Calculated properties

MS-B86bl gives a (100) slab of Ba3In2Ge2 in No. 71 (11.2 Å thick) a vacuum work function of 2.92 eV.
DFT-r2SCAN gives a substitutional Au impurity at the Pt site (Au_Pt) in LaPtPdGa2 in No. 67 (1 of 6 replaced) an a-axis length of 6.098 Å, a unit cell dimension b of 6.439 Å, a unit-cell parameter c of 10.03 Å, a doped-site bond distance d_avg, averaged over the 5 nearest neighbours of 2.623 Å and a relative change in volume per atom of 0.570 %.